formula	symmetry	system	theory	remark	result
ordered ZnS0.5Se0.25Te0.25	P-4m2	neutral antisite Se on the Te sublattice, vs. pure elements, 32 atoms/cell	r2SCAN+rVV10	-	E_f -0.78 eV
Ag2Zn2TeO6	C2/m	(010) surface, 9.2 Å film	N12-SX	-	computed minimum vertical band gap 2.412 eV
LaSi	-	(001) film, thickness: approx. 12 Å	DFT-PBEsol	-	a 3.961 Å; unit-cell parameter b 8.356 Å; mean nearest-neighbor separation 2.756 Å; vertical distance between the top and bottom atoms 10.26 Å
Ga8Pd4Y	I4/mmm	-	DFT-HSE06	-	formation energy from the elements -0.68 eV atom⁻¹
(001)-oriented V2SrO6 surface	C2/c	film thickness 8.4 Å	vdW-DF2	-	conduction band minimum below the vacuum level 4.27 eV
Ni2W	P6/mmm	-	DFT-r2SCAN	-	formation energy from the elements 0.00 eV atom⁻¹
Pb3MoO8	Immm	-	DFT-r2SCAN	-	computed VBM–CBM gap 0.00 eV
AlMn8Ti3	P3m1	neutral vacancy on the Ti sublattice (next to 1 Al, 12 Mn and 3 Ti), vs. pure elements, 36 atoms/cell	DFT-r2SCAN	doubtful: a missing or small moment may come from starting with too little spin, or none	E_f 4.33 eV